crystal	space group	theory	RMS atomic displacement (Mg, a axis, 298 K) [Å]	u$_{rms}$(Mg) along b at 298 K [Å]	root mean square atomic displacement (Mg, ∥ c, 298 K) [Å]	RMS atomic displacement (Cd, a axis, 298 K) [Å]	u$_{rms}$(Cd) along b at 298 K [Å]	root mean square atomic displacement (Cd, ∥ c, 298 K) [Å]
ordered Mg$_{0.75}$Cd$_{0.25}$O	Cmmm	DFT-r2SCAN	0.071	0.071	0.071	0.062	0.062	0.064